Ba-Sr-Pd compound BaSr2Pd (space group Cmcm), (001) face, d_slab = 5.2 Å; HSE12s; calculated band gap: 0.00 eV
Sc2Se3 (space group P21/m), (010) surface, 3.8 Å film; mBEEF; calculated band gap: 2.21 eV [experiment: bulk Sc2Se3 (Fddd): band gap = 2.13 eV]
YLuS2Te (space group C2); HSE06; calculated band gap: 2.55 eV
ScAg2InO4 (scandium silver indium oxide) (space group P-3m1); HSE06; calculated band gap: 2.19 eV